Calculated properties

Task: estimate the r²SCAN-D4//ωB97X-D3(BJ) result for gaseous Y(OH)(OEt)2 (name: diethoxo(hydroxo)yttrium) (remark: not checked against measurements).
Answer: VIE 8.39 eV, adiabatic IE 8.24 eV, electron affinity (vertical) 0.34 eV, adiabatic electron affinity 0.53 eV and vertical detachment energy of the anion 0.67 eV

Task: estimate the CCSD(T)//ωB97X-D3(BJ) result for gaseous GeCl3(SMe) (name: trichloro(methanethiolato)germane) (remark: not checked against measurements).
Answer: VIE 9.90 eV, adiabatic IE 9.46 eV, electron affinity (vertical) 0.28 eV, adiabatic electron affinity 1.47 eV and vertical detachment energy of the anion 3.19 eV

Q: What does PBE0-D3(BJ)//ωB97X-D3(BJ) give for gaseous Cr(OAc)3 (name: tris(acetato)chromium) (remark: not checked against measurements)?
A: The VIE is 9.41 eV, the adiabatic IE is 8.72 eV, the adiabatic electron affinity is 1.39 eV and the vertical detachment energy of the anion is 3.24 eV.

Task: estimate the CCSD(T)//ωB97X-D3(BJ) result for gaseous InMe2(nBu) (name: butyldimethylindium) (remark: not checked against measurements).
Answer: VIE 8.59 eV, adiabatic IE 7.57 eV, adiabatic electron affinity 0.32 eV and vertical detachment energy of the anion 1.02 eV